{"formula": "the gas-phase oxidative addition Rh(C2H4)(acac) + H2O → RhH(C2H4)(acac)(OH)", "case": "acac: acetylacetonate", "xc": "ωB97X-D3(BJ)", "Hirshfeld atomic charge on rhodium in reactant 1 [e]": 0.33, "bond distance d(O–H) (reactant 2, reacting bond) [Å]": 0.96, "Mayer bond index for the O-H bond that reacts in the second reactant": 1.00, "charge on the oxygen centre in the second reactant by Hirshfeld partitioning [e]": -0.33}
{"formula": "gas-phase reaction of RhH(CO)3 with SiH2Cl2 giving the oxidative-addition product RhH(SiH2Cl)Cl(CO)3", "xc": "ωB97X-D3(BJ)", "Hirshfeld atomic charge on rhodium in reactant 1 [e]": 0.07, "bond distance d(Si–Cl) (reactant 2, reacting bond) [Å]": 2.04, "Mayer bond index for the Si-Cl bond that reacts in the second reactant": 1.18, "charge on the silicon centre in the second reactant by Hirshfeld partitioning [e]": 0.35}
{"formula": "the gas-phase oxidative addition Rh(acac) + CH4 → RhH(acac)(CH3)", "case": "acac: acetylacetonate", "xc": "ωB97X-D3(BJ)", "remark": "a ground state's spin is unsure", "Hirshfeld atomic charge on rhodium in reactant 1 [e]": 0.36}
{"formula": "gas-phase reaction of RhCl(CO)2 with CH3OH giving the oxidative-addition product RhH(CH3O)Cl(CO)2", "xc": "ωB97X-D3(BJ)", "Hirshfeld atomic charge on rhodium in reactant 1 [e]": 0.27, "bond distance d(O–H) (reactant 2, reacting bond) [Å]": 0.96, "Mayer bond index for the O-H bond that reacts in the second reactant": 0.98, "charge on the oxygen centre in the second reactant by Hirshfeld partitioning [e]": -0.26}
{"formula": "gas-phase addition of H2 to rhodium mono(acetylacetonate) producing RhH2(acac)", "case": "acac: acetylacetonate", "xc": "ωB97X-D3(BJ)", "remark": "a ground state's spin is unsure", "Hirshfeld atomic charge on rhodium in reactant 1 [e]": 0.36}